Crystal	Space group	Case	Functional	Remark	Work function [eV]	observed
Ga5P4Sb(100)	I-4m2	5.9 Å film	GGA-PBEsol	-	4.79	-
WMoTe4	Pmn21	sheet, 1 layer	DFT-LDA	doubtful: the result may have an error that comes from the set-up or the analysis	4.71	-
Sc2Pt3Si2	Pbam	(010) surface, 8.7 Å film	r2SCAN meta-GGA	-	3.75	-
ZrCo2Si2(100)	I4/mmm	7.4 Å film	GGA-PBE	-	4.50	-
Sc3InN4	C2/m	(010) surface, 4.8 Å film	GGA-PBE	-	3.74	-
HfTi4N5	Immm	(001) surface, 22.9 Å film	GGA-PBEsol	-	3.09	-
stannic oxide	-	indium-on-tin substitution in a sheet, 14.3% In	HSE06 hybrid DFT	-	8.88	-
NiCoB2(010)	Pmc2_1	3.9 Å film	DFT-LDA	-	5.46	-
TiZrGeSi3(100)	C2	4.4 Å film	r2SCAN meta-GGA	-	4.03	-
W2S3Se	Cm	2D form, 5 layers	GGA-PBE	doubtful	5.49	-
InPd2Sb(100)	Pmn2_1	5.9 Å film	GGA-PBE	-	4.30	-
zirconium diphosphide(010)	Pnma	7.0 Å film	BLYP	-	3.84	-
PdPtGeSi(001)	P2_1/m	12.2 Å film	r2SCAN meta-GGA	-	4.64	-
NiAs-type chromium(II) telluride(11-20)	-	10.1 Å film	GGA-PBEsol	-	4.21	-
Au3CuSn4	C2/m	(100) surface, 16.1 Å film	GGA-PBEsol	-	4.60	-
Ni2SrGe2(101)	I4/mmm	11.5 Å film	DFT-LDA	-	4.59	-
L12 SnMg3(111)	-	5.1 Å film	revPBE+D3(BJ)	-	3.91	-
NbScPTe2	R3m	2D form, 2 layers	PBE+D3(BJ)	doubtful	4.58	-
Pr	P63/mmc	(0001) surface, 8.3 Å film	GGA-PBEsol	-	3.43	Pr (hexagonal, P63/mmc): work function = 2.7 eV (photoelectric)
iron palladium(10-10)	P6_3/mmc	4.6 Å film	GGA-PBEsol	-	4.90	-
WC-type tantalum monocarbide(11-20)	-	7.6 Å film	GGA-PBEsol	-	3.76	TaC (Fm-3m): work function = 3.8 eV
VCoCu	I4mm	(100) surface, 6.0 Å film	GGA-PBE	-	4.26	-
Nb2CN(10-10)	R-3m	4.5 Å film	GGA-PBEsol	-	4.26	-
Cr2MoNbN2(110)	P4mm	6.4 Å film	DFT-LDA	doubtful	4.16	-